First-principles data

When the aqueous H₃PO₄-assisted hydrolysis intermediate for Si-O bond scission in the SiGe model cluster SiH₂(GeH₃)-OH (3 further explicit waters, etchant at 1 mol/L, associative path; at this point: adduct) is calculated with ωB97M-V/SMD//B3LYP-D4, the Si-O Wiberg bond order (bond to the leaving group) is 0.47, the intrinsic atomic orbital charge on the central Si is 0.84 e and the intrinsic atomic orbital charge on the leaving O is -0.73 e. We ran r²SCAN-D4/SMD//B3LYP-D4 on acid hydrolysis of the Si–N bond in the silicon nitride cluster model SiF₃-N(SiH₃)₂ by H₃O⁺ in aqueous solution (with 1 additional explicit H₂O, etchant 1 mol/L, alternative associative mechanism, not the lowest-barrier path found) (remark: this method missed its lab check; with so few waters the barrier may be far off; ωB97M-V's Si-N barriers are far below those from measured etch rates) and found that its Gibbs energy barrier at 25 °C (largest rise from the reactants or any minimum reached first) is 90.2 kJ/mol. When an N atom (in H3N2; bonded to H and N, and to Ga of the surface) of the adsorbed product of the step N2H4 → NHNH2* + H* (N2H4 dissociates at a bond to H) on clean GaN(101̄0) (coverage = 1.01/nm2) is calculated with r²SCAN on r²SCAN+rVV10 geometries (remark: the product may have lower forms), the Bader charge of N (ground state) is -0.89 e, the Bader charge of N (with the core hole, counting its charge) is -0.84 e and the adsorbate's gain of Bader electrons with the core hole (which overstates the charge transfer) is 0.35. When a Si atom (in SiH; bonded to H, and to 3 Co of the surface) of the adsorbed product of the step SiH3* → SiH2* + H* (earlier: SiH4 dissociates at its bond to H) on clean (0001) surface of cobalt (coverage = 1.19/nm2) is calculated with RPBE ΔSCF on r²SCAN+rVV10 geometries (remark: not checked against measurements; the product may have lower forms), the core-level Si 2p3/2 binding-energy shift (relative to Si bonded to 4 H in gaseous SiH4, after adding the adsorbate-free surface's work function) is -2.96 eV. When helium trapped by the silicon vacancy in IrSi (Pnma, no. 62) (helium with 6 Ir and 2 Si in its coordination shell) is calculated with r²SCAN, the shortest He-Ir distance is 2.20 Å, the shortest He-Si distance is 2.85 Å and the distance of He from the nearest ideal Si site (a vacated one) is 0.42 Å. When inward diffusion of C at the Si/Ti-terminated Ti5Si3(0001) surface (2.1 C atoms/nm², from its most stable site up to 2.15 Å deep to that 2.15 to 4.3 Å deep) is calculated with RPBE on rescaled rev-vdW-DF2 geometries (remark: not checked against measurements), the overall barrier (without zero-point energy) is 3.46 eV. We ran rev-vdW-DF2//r²SCAN+rVV10 on the etch step *RuF4 + *F → RuF5(g) (the Ru is an adatom, and takes F from the terrace) on RuAl(110) with 4.0 fluorine atoms per square nanometre on the terrace (1.00 nm^2 surface supercell) (remark: not checked against measurements; its electronic state is in doubt; r2SCAN+rVV10's magnetism here may be an artefact; the open-shell product is less sure) and found that its reaction energy (to the separated products) is 6.83 eV and its desorption energy of the gaseous product (from its lowest adsorbed form found) is 5.37 eV. We ran LDA on ZnO (wurtzite), Cd content 8.33% of cation sites ((0001) film, ε_xx = ε_yy = -1%, single SQS cell (Zn₄₄Cd₄O₄₈)) (remark: not checked against measurements) and found that its static permittivity perpendicular to c (at fixed strain) is 9.79 and its static permittivity along c (at fixed strain) is 10.44. When N on O's site next to interstitial Na in α-quartz SiO2 (P3221) (charge -1, spin 1/2, about C1 symmetry) is calculated with DD-PBE0 on HSE06 geometries (remark: this charge is never the stable one), the net spin on all the N atoms is 0.00 electrons, the net spin on all the Na atoms is 0.13 electrons, the net spin on all the O atoms is 0.39 electrons and the net spin on all the Si atoms is 0.48 electrons. We ran r²SCAN-D4/SMD//B3LYP-D4 on the process H₂O + Ge(OH)(OGeH₃)₃ → GeH₃(OH) + Ge(OH)₂(OGeH₃)₂ in the aqueous phase (in pure water, 1 M undissociated molecules, continuum solvation only) (remark: checked against only a few measurements) and found that its Gibbs energy of reaction at 25 °C is -4.1 kJ/mol. When interstitial K in rhombohedral Sb2Te3 (R-3m) is calculated with HSE06, the distance from the K atom to its nearest neighbour, Te (charge +1) is 3.16 Å. When cyclo[C(CHCH)CHCHCHCH] on NiSi(010), terminated by both Ni and Si, axes b < a < c is calculated with rev-vdW-DF2 (remark: this method missed its lab check), the formation energy (against CH4(g) and H2(g)) is 6.59 eV.